{"formula": "PbGe2Se2Te", "sg": "No. 156", "xc": "r2SCAN", "average electron effective mass [m₀]": 0.22}
{"formula": "Zn2Ca4N2AsP", "sg": "No. 6", "xc": "HSE06", "theoretical Eg (direct) [eV]": 1.806}
{"formula": "Ta2CrTe6 (tantalum chromium telluride)", "sg": "No. 12", "xc": "rVV10", "density of states within about 0.2 eV of the Fermi energy [states/eV per atom]": 0.663, "DOS spin polarization near EF [%]": 15.36, "maximum local spin moment [μ_B]": 2.833}
{"formula": "La3RuPb", "sg": "Pm-3m", "case": "on the lattice of La3RuSn", "xc": "PBEsol", "compression modulus [GPa]": 60}
{"formula": "CsAuMnTe2 (cesium gold manganese telluride)", "sg": "No. 67", "case": "up-up-down magnetic order", "xc": "LDA", "theoretical band-gap energy [eV]": 0.3}
{"formula": "Ti4CuAl5 intermetallic", "sg": "No. 123", "xc": "EAM (force field)", "compression modulus [GPa]": 74}
{"formula": "Pb2Zr3O8 (lead zirconium oxide)", "sg": "No. 12", "xc": "r2SCAN", "atomic volume [Å^3/atom]": 16}
{"formula": "C14H18Br2At2N2", "sg": "No. 2", "case": "under an applied pressure of 4.5 GPa", "xc": "r²SCAN0", "theoretical band-gap energy [eV]": 3.8}
{"formula": "Cu7Sn3", "sg": "C2/m", "case": "-1.5% uniaxial strain along [001]", "xc": "r2SCAN", "atomic volume [Å^3/atom]": 15}
{"formula": "ZrSn3S5Te3", "sg": "P3m1", "xc": "TM", "theoretical band-gap energy [eV]": 0.0}
{"formula": "Cu5Zn4Al", "sg": "P4/mmm", "xc": "r2SCAN", "theoretical band-gap energy [eV]": 0.0}
{"formula": "NiB2O4", "sg": "No. 15", "case": "parallel spins", "xc": "PBE0-1/3", "theoretical band-gap energy [eV]": 7.4}
{"formula": "CaWMnP2 (calcium tungsten manganese phosphide)", "sg": "No. 119", "case": "uniaxial strain ε = -1% along [100]", "xc": "r2SCAN", "remark": "doubtful", "atomic volume [Å^3/atom]": 18}
{"formula": "MnCo4Pd intermetallic", "sg": "No. 156", "xc": "r2SCAN", "remark": "doubtful", "formation energy per atom [eV atom⁻¹]": 0.0}
{"formula": "HfSnS4 (hafnium tin sulfide)", "sg": "No. 115", "xc": "HSE06", "theoretical band-gap energy [eV]": 2.0}
{"formula": "NiCuAl", "sg": "Imma", "case": "at 3 GPa", "xc": "r2SCAN", "longest Ni bond length in the first coordination shell [Å]": 2.400, "(V − V0)/V0 [%]": -1.726}